First-principles data

trigonal Zr3Hf2NbN6 (P3m1) | r²SCAN+SOC | density of states within about 0.4 eV of the Fermi level: 0.330 states/eV per atom
cubic InNiSb (F-43m) | HSE06 | density of states within about 0.4 eV of the Fermi level: 0.331 states/eV per atom